At the r2SCAN level, a (101) slab of TiMnPt₂ (space group #123) shows a surface energy σ of 2.1 J/m².
At the r²SCAN+rVV10 level, ordered MgSe₀.₅S₀.₅ (space group #166) shows a calculated density of 3.51 g/cm^3, a formation energy ΔEcp relative to the most competing phases of 13 meV per atom and an E_coh of 3.93 eV atom⁻¹.